- ZrCoSi (Pnma, orthorhombic), -1.2% biaxial strain in the (010) plane: HSE06 hybrid DFT calculated electronic band gap 0.0 eV
- FeWCl7 (P1): HSE06+D3(BJ) calculated electronic band gap 0.9 eV
- InGa5Al2P2As6 (Fmm2), -1.5% biaxial strain in the (001) plane: HSE06 hybrid DFT calculated electronic band gap 1.7 eV
- Fe2Co (P-3m1): TM calculated electronic band gap 0.0 eV
- KTaO3 (Pnma, orthorhombic), at 3 GPa: PBEsol0 calculated electronic band gap 4.1 eV; vs experiment: KTaO3 (perovskite) at ambient pressure: band gap = 3.5 eV (indirect)
- V10Ru (C2/m, monoclinic): HSE06 hybrid DFT calculated electronic band gap 0.0 eV
- In3AlAs3P (P3m1, trigonal): DFT (PBEsol) calculated electronic band gap 0.2 eV
- WV3S4Te4 (P-6m2, hexagonal): r²SCAN+rVV10 calculated electronic band gap 0.0 eV
- hexagonal CrSi2, +1.5% biaxial strain in the (0001) plane, other dimensions held: r2SCAN meta-GGA calculated electronic band gap 0.5 eV; vs experiment: unstrained CrSi2 (P6222): band gap = 0.3 eV (approximate value)
- Sn3S (Pmm2), +2% biaxial strain in the (001) plane: MVS calculated electronic band gap 0.0 eV
- RuFeP4 (P2/m, monoclinic): rMS-RPBEl calculated electronic band gap 0.5 eV
- BaCa2Sn (Cmcm), -0.8% biaxial strain in the (001) plane: HSE06 hybrid DFT calculated electronic band gap 0.0 eV